Simulation summary

| compound | space group | system | method | remark | result |
|---|---|---|---|---|---|
| aqueous species C₂H₃N₃ | - | singlet, protonated at ring N; ligand, in any protonation state: 1,2,3-triazole | B3LYP-D4/C-PCM with no outer waters | - | highest harmonic wavenumber 3581 cm-1 |
| diamond cubic Si | Fd-3m | interstitial Hf, net spin 2 μB at charge +2 and 3 μB at charge +1 | HSE06 | the spin is unsure; from an extrapolated curve; such barriers missed their lab check, and real ones can be far lower | classical capture barrier from the configuration-coordinate curves (hole capture at charge +1) 0.24 eV |